First-principles data

Fe4Ge (I4/m) / DFT (r2SCAN) / average volume per atom: 12 A^3/atom
HgAl2BiSbTe (Cm) / r2SCANh / average volume per atom: 32 A^3/atom
PdPt4S5 (P42/m) / hybrid DFT (HSE06) / calculated minimum vertical gap between the valence and conduction bands: 1.52 eV
Ti2Co (Fd-3m) / DFT (r2SCAN) / ΔEf: -0.2 eV/atom
HfIr (Cmcm) / DFT (r2SCAN) / calculated density: 17.33 g cm⁻³ / energy relative to competing phases: 57 meV atom⁻¹ / E_coh: 7.74 eV/atom / electronic DOS g(EF): 0.51 per eV per atom
Cs2SiTe3 (C2/m), (11-1) facet / r2SCAN+rVV10 / ionisation energy: 4.2 eV
NaAlTe2 (P-1), temperature: 300 / Boltzmann equation in r2SCAN / mean relative phonon linewidth at 300 K (r2SCAN): 11.4 %
MgAlO(BO3) (C2/m) / DFT (r2SCAN) / calculated density: 3.22 g cm⁻³ / E_coh: 6.07 eV/atom [lab value: MgAlO(BO3) (sinhalite, Pnma): density 3.48 g/cm³ (single crystal)]
NbP (I41md) / DFT (r2SCAN) / photon-energy span of the hyperbolic band: 0.00 eV / CIE 1976 a,b chroma: 4 / CIE L*: 76 / CIELAB red–green component: 1 / color coordinate b*: 4 / solar absorptance αs (flat surface): 49 %
GaAlN2 (Pmn21), wavelength: 248, thickness: 2000, diameter: 50, bias: 3, gap: HSE06, bands: semilocal / AMSET (on r2SCAN's bands) / μe in the photodiode: 889.4 cm2/V·s / hole drift mobility in the photodiode: 81.9 cm2/V·s
LaCuO3 (Ibca) / r2SCAN+U / magnetic moment per atom: 0.0 μ_B/atom
Ag3VSe4 (P-43m), (100) facet / DFT (r2SCAN) / E_surf: 0.3 J/m2
Zn2GaAsS2 (Cmc21), carriers: electrons / a model fitted to full electron-phonon transport (PBEsol, on bands fitted to HSE06's) / optimal orientation-averaged n-type S²σ from a model fitted to full e-ph matrix elements: 6.2 μW/(cm K²)
DyInI3Br (P21/c) / r2SCAN+rVV10 / pressure coefficient of the mean refractive index: 97.58 10⁻³ per GPa / maximum stress-optic coefficient: 82.8 per TPa / maximum M2 (longitudinal acoustic mode): 250.90 10⁻¹⁵ s³/kg / maximum Brillouin figure of merit n⁷p²/(ρv): 2029.6 10⁻⁹ m² s/kg
AlSi3C3N (P3m1) / DFT (r2SCAN) / magnetic moment per atom: 0.0 μ_B/atom
AgAlGeTe4 (I-4), temperature: 300 / derived from AMSET without the carriers' screening of phonons (r2SCAN's bands fitted to HSE06's, with spin-orbit coupling), and from the phonons' Boltzmann equation (r2SCAN+rVV10) / peak p-type ZT at 600 K with the lattice thermal conductivity scaled from 300 K: 0.35
Sc3Se2S2 (C2/m), (31-1) facet / DFT (r2SCAN) / electron work function: 3.8 eV
Cu2Ta4O11 (C2/c) / r2SCAN+U, harmonic / lowest optical phonon frequency at Γ from r2SCAN+U (negative if imaginary): 36 cm-1 / highest Γ-point phonon frequency without LO-TO splitting (r2SCAN+U): 906 cm-1 / lowest phonon frequency at cell-doubling wave vectors (r2SCAN+U, negative if imaginary): 14 cm-1 / r2SCAN+U most negative phonon frequency (0 if no imaginary modes): -10 cm-1 / highest r2SCAN+U phonon frequency: 906 cm-1
MnIr2Se4 (Fd-3m), temperature: 300 / DFT (r2SCAN) (remark: without scattering by spins) / lattice thermal conductivity along the most conductive direction at 300 K (BTE, r2SCAN): 17.90 W/m-K / κL (avg., isotopically pure, 300 K, r2SCAN-BTE): 18.27 W/m-K / κph,a (300 K, r2SCAN BTE): 17.90 W/m-K / component of the lattice thermal conductivity tensor along b at 300 K (DFT-r2SCAN, BTE): 17.90 W/m-K / lattice thermal conductivity κL in the c direction at 300 K from the phonon BTE with the r2SCAN functional: 17.90 W/m-K
Ta3SiC (Cmcm) / DFT (r2SCAN) / intermediate principal plasma energy normalized to the largest: 0.71 / solar absorptance αs (flat surface): 43 % / visible light transmittance of a film 200 nm thick: 0.00 % / −Re(ε)/Im(ε) at a wavelength of 555 nm: 0.00 / reflectance at 555 nm: 50 % / variation of reflectance R with polarisation at 555 nm: 4 points
LiMg4Cd2Ga (I4/mcm), (101) surface / DFT (r2SCAN) / electron work function: 3.8 eV
Co3P (P4/nmm) / DFT (r2SCAN) / average volume per atom: 11 A^3/atom
CuScOSe (P4/nmm) / hybrid DFT (HSE06) / calculated minimum vertical gap between the valence and conduction bands: 2.41 eV
LiNiGa (P-3m1) / DFT (r2SCAN) / ΔEf: -0.3 eV/atom
Cs2RbHf3Ge3SbO16 (Cmc21), (001) facet / DFT (r2SCAN) (remark: may be polar) / E_surf: 0.9 J/m2
tau-MnAl / DFT (r2SCAN) / ΔEf: -0.3 eV/atom [lab value: MnAl (phase not stated): formation enthalpy -43.4 kJ/mol]
Cd2PI (I-42d) / r2SCAN+rVV10 / B0: 38 GPa
Tl4BaSe7 (P4212) / an independent-particle absorption spectrum (r2SCAN+rVV10, shifted to HSE06's gap) / IPA birefringence Δn(0) in the static limit: 0.467 / spread in the absorption edge across light polarizations: 0.19 eV / zero-frequency IPA refractive index n(0): 3.35 / ε∞ (IPA): 11.24 / maximum theoretical power conversion efficiency (PCE) of a solar absorber layer 50 nm thick: 14.3 % / calculated energy of the absorption threshold above the fundamental gap: 0.12 eV
MgPd3O7 (R-3) / hybrid DFT (HSE06) / calculated minimum vertical gap between the valence and conduction bands: 3.04 eV
Hf2Nb9Tc (Pmma) / DFT (r2SCAN) / calculated density: 9.80 g cm⁻³ / energy relative to competing phases: 26 meV atom⁻¹ / E_coh: 6.48 eV/atom / electronic DOS g(EF): 1.10 per eV per atom
Rb3CuO2F2 (Immm), (001) surface / r2SCAN+rVV10 / ionisation energy: 2.7 eV
ScSiTe3 (R-3), wavelength: 500 / HSE06 with independent particles / ε∞ (HSE06-IPA): 9.57